Calculated properties

Formula, Symmetry, Case, Functional, Remark, Result
HfAu5, Cmmm, -, SevenNet-l3i5 (machine-learned potential), -, formation energy -0.31 eV/atom
C15 TiCr2, -, -, LDA, -, electronic density of states near the Fermi level (within about 0.4 eV) 0.688 states/eV per atom
TiCoRh, "P2/c, no. 13", -, PBEsol, -, formation energy -0.48 eV/atom
Ti5Ta3C4, "Cm, no. 8", "N-for-C substitution (next to 2 Ta and 4 Ti), 1/8 substitution", r²SCAN, -, substitutional energy -1.46 eV
Mg2MnNi3, "P63/mmc, no. 194", "neutral Mn on the Ni site, periodic cell with 36 atoms", r²SCAN, -, electronic density of states near the Fermi level (within about 0.4 eV) 0.552 states/eV per atom; spin polarization near the Fermi level -4.17 %; total spin moment m_s of the cell 27.34 Bohr magnetons; highest spin moment of any atom 3.556 Bohr magnetons
Zr2Ti2C3, "C2/m, no. 12", "(001) face, thickness t = 15.8 Å", r2SCAN+rVV10, -, surface energy σ 2.38 J m⁻²
La3Mn2N5, "Immm, no. 71", "(010) face, thickness t = 5.6 Å", PBEsol, not the ground state, surface energy σ 1.42 J m⁻²
BaAuGa2, "R-3m, no. 166", "(11-20) face, thickness t = 4.4 Å", r²SCAN, -, electronic density of states near the Fermi level (within about 0.2 eV) 0.979 states/eV per atom